amorphous InGaZnO4 (cooled at 270 K/ps), O atom (neighbours Zn at 2.00 Å (which has 4 O), In at 2.04 Å (5 O), Ga at 2.04 Å (5 O), In at 2.33 Å (5 O); 2.92 Å from the defect) at an O vacancy (charge 0; the missing O was bonded to 2 In and 2 Zn; nearest metals Zn at 1.7 Å, In at 1.9 Å, In at 2.1 Å, Zn at 2.6 Å and Zn at 3.2 Å) by r2SCAN (remark: not checked against measurements; a learned potential made the glass; with the core hole its sign may differ) → initial-state oxygen 1s core-electron binding energy minus its mean value in the film without defects -0.14 eV, initial-state chemical shift of the O 1s XPS binding energy from the same atom's defect-free value 0.26 eV